Calculated properties

DFT-PBEsol gives Ge_{Ga} (site 1 of 3) in In3Ga3P5As (Pm) (1 out of 6) a ΔE_sub of 1.20 eV.